Computed values

HSE06 predicts that Hf substituting for Sc in ScTaCr4 (F-43m) (1 in 4) has a substitution energy of -0.72 eV.
r²SCAN predicts that ordered CuSnAs1.5Sb0.5 (C2) has an energy of formation of -0.02 eV/atom.